Calculated properties

* bare TiN(100), hydridodimethylaluminium adsorbed on a full inhibitor layer of aniline (bound by aniline → C6H6N* + ½ H2; 4.5 per nm²), 1.78 nm² cell, gas at 10 Pa: transition-state theory on rev-vdW-DF2//r2SCAN+rVV10 (remark: not checked against measurements; with estimated vibrations) lg θeq for molecular adsorption at 250 °C, with no reactions considered -10.8
* a-HfO2 (6.7 OH/nm²), Ge2H6 adsorbed, 1.19 nm² supercell, gas pressure 10 Pa: transition-state theory on optB88-vdW//r2SCAN+rVV10 (remark: not checked against measurements; one patch of a glass that a learned potential made) lg θeq for molecular adsorption at 250 °C, with no reactions considered -5.6
* pristine Cu(111), HfCl4 adsorbed on a full inhibitor layer of thiophene (bound by thiophene → C4H3S* + ½ H2; 4.7 per nm²), less one molecule per cell,, 1.48 nm² supercell, gas pressure 10 Pa: transition-state theory on optB88-vdW//r2SCAN+rVV10 (remark: not checked against measurements; the inhibitors move aside, over an unknown barrier; with estimated vibrations) lg θeq for molecular adsorption at 250 °C, with no reactions considered -9.2
* a-SiO2 (4.1 OH/nm²), triisobutylaluminium adsorbed on a full inhibitor layer of (dimethylamino)trimethylsilane (bound by SiMe3(NMe2) + H* → SiC3H9* + C2H7N; 2.8 per nm²), 1.45 nm² supercell, gas pressure 10 Pa: transition-state theory on r2SCAN+rVV10 (remark: not checked against measurements; one patch of a glass that a learned potential made; the slab has a lower form; with estimated vibrations) lg θeq for molecular adsorption at 250 °C, with no reactions considered -9.5